Simulation summary

When a (111) slab of lanthanum sulfide (La<sub>4</sub>S<sub>3</sub>) (No. 220) is calculated with r2SCAN, the surface energy is 0.96 J/m2. When calcium bismuth oxide (CaBi<sub>4</sub>O<sub>9</sub>) (No. 13) is calculated with HSE06, the theoretical VBM–CBM gap is 2.16 eV. We ran r2SCAN on a (10-14) slab of strontium niobium oxide (Sr<sub>4</sub>Nb<sub>2</sub>O<sub>9</sub>) (No. 165) and found that its surface energy is 0.75 J/m2. When Mg<sub>3</sub>TiNi<sub>2</sub> intermetallic (No. 227) is calculated with r2SCAN, the r2SCAN square-wire resistivity ρ (w = 8 nm, T = 300 K) is 52.6 μΩ·cm. When CrB-type YSi (Cmcm) is calculated with r²SCAN+rVV10, the V/N is 21.6 A^3/atom. We ran Boltzmann equation in r²SCAN+rVV10 on neodymium gallium antimonide (NdGaSb<sub>2</sub>) (No. 122) and found that its relative coherence contribution to the lattice thermal conductivity at room temperature (BTE, r2SCAN) is 6.47 % and its mean relative phonon linewidth at room temperature (BTE, r2SCAN) is 1.34 %. When hafnium niobium aluminum carbide (Hf<sub>3</sub>NbAl<sub>2</sub>C<sub>2</sub>) (No. 156) is calculated with r2SCAN, the V/N is 16.0 A^3/atom. We ran r²SCAN, with independent particles on lanthanum gadolinium silicide (La<sub>2</sub>GdSi<sub>2</sub>) (No. 127) and found that its imaginary part of the film's refractive index at 365 nm is 2.22 and its real part of the film's complex refractive index at 365 nm is 2.34.